ωB97M-V//ωB97X-D3(BJ) predicts that gaseous NiCl(PH3) (name: chloro(phosphine)nickel) (remark: not checked against measurements) has an IP_ad of 8.35 eV.
CCSD(T)//ωB97X-D3(BJ) predicts that gaseous EtPO3H2 (name: ethylphosphonic acid) (remark: not checked against measurements) has an IP_ad of 10.19 eV.
ωB97M-V//ωB97X-D3(BJ) gives gaseous YCl(NHMe) (name: chloro(methylamido)yttrium) (remark: not checked against measurements) an IP_ad of 5.85 eV.
ωB97M-V//ωB97X-D3(BJ) predicts that gaseous La(SH) (name: (sulfanyl)lanthanum) (remark: not checked against measurements; spin-contaminated) has an IP_ad of 5.61 eV, a vertical electron affinity of 0.75 eV, an adiabatic electron affinity (AEA) of 0.79 eV and a vertical detachment energy of the anion of 0.86 eV.